Computed values

According to r²SCAN, the (100) surface of UCu2Si2 (I4/mmm) (3.9 Å film) (remark: doubtful: the cell isn't fully relaxed) has a density of states within about 0.2 eV of the Fermi level of 0.596 states/eV per atom, a spin polarisation near the Fermi level of 61.34 % and a largest spin moment on one atom of 2.603 μB. According to HSE06, an YMg<sub>2</sub>Sr(110) slab (P4/mmm) (13.9 Å thick) has a density of states within about 0.2 eV of the Fermi level of 0.884 states/eV per atom. At the SCAN+rVV10 level, a Pd<sub>2</sub>ZrHf<sub>3</sub>(110) slab (P4mm) (6.9 Å thick) shows a density of states within about 0.2 eV of the Fermi level of 1.012 states/eV per atom. At the PBEsol level, a NbTa<sub>2</sub>C<sub>3</sub>(001) slab (Cmcm) (8.9 Å thick) shows a density of states within about 0.2 eV of the Fermi level of 0.358 states/eV per atom. At the r2SCAN+rVV10 level, a Zn<sub>5</sub>Ni<sub>2</sub>La(010) slab (Immm) (3.6 Å thick) shows a density of states within about 0.2 eV of the Fermi level of 0.318 states/eV per atom. According to N12, a Sn<sub>8</sub>AgAu<sub>6</sub>(0001) slab (R-3) (12.5 Å thick) has a density of states within about 0.2 eV of the Fermi level of 0.452 states/eV per atom. According to PBEsol, a (10-10) film of Zn<sub>6</sub>Zr<sub>2</sub>Sc (thickness ≈ 13 Å, indexed as {11-20} in the underlying hexagonal cell, Li substituted for the outermost Zn) has a density of states within about 0.2 eV of the Fermi level of 1.046 states/eV per atom. At the PBEsol level, a NiCaGe(100) slab (P4/nmm) (12.4 Å thick) shows a density of states within about 0.2 eV of the Fermi level of 0.711 states/eV per atom. At the r²SCAN level, a TaTiC(11-20) slab (P3m1) (4.6 Å thick) shows a density of states within about 0.2 eV of the Fermi level of 0.769 states/eV per atom. According to r²SCAN, a (100) film of Ga<sub>2</sub>Sc<sub>4</sub>O (film thickness ~8 Å, plane indexed on the ordered lattice, Lu replacing the outermost Sc atoms) has a density of states within about 0.2 eV of the Fermi level of 0.622 states/eV per atom. According to HSE06, a GaAuHf<sub>4</sub>N<sub>2</sub>(11-20) slab (P-6m2) (8.0 Å thick) (remark: doubtful: the k-mesh, or the interpolation on it, may be too coarse) has a density of states within about 0.2 eV of the Fermi level of 0.456 states/eV per atom. At the r²SCAN level, a NiYGeSi(001) slab (Cmcm) (4.0 Å thick) shows a density of states within about 0.2 eV of the Fermi level of 0.827 states/eV per atom. According to r²SCAN, the (100) surface of LaAgGa2Al (I-4m2) (6.4 Å film) has a density of states within about 0.2 eV of the Fermi level of 0.487 states/eV per atom. At the PBEsol level, a TiSe(11-20) slab (P-6m2) (8.4 Å thick) shows a density of states within about 0.2 eV of the Fermi level of 0.789 states/eV per atom. According to r2SCAN+rVV10, Cr2CoB2 (P4/mbm) has a density of states within about 0.2 eV of the Fermi level of 0.507 states/eV per atom, a spin polarisation near the Fermi level of 44.23 % and a largest spin moment on one atom of 1.733 μB. According to r2SCAN+SOC, a NbTa<sub>2</sub>TiC<sub>4</sub>(110) slab (P4mm) (11.0 Å thick) has a density of states within about 0.2 eV of the Fermi level of 0.355 states/eV per atom.